Simulation summary

Formula	Space group	System	Method	Remark	Prelogarithmic elastic factor [eV/Å]	Excess volume per unit length (mean of the As and In cores) [Å³/Å]
InAs	No. 216	90-degree Shockley partial, Burgers vector 1/6⟨112⟩, line along ⟨110⟩, glide plane (111), core structure: glide set, with the single-period reconstruction, dipole array with cores 21 Å apart	r2SCAN	not checked against measurements	0.126	-0.5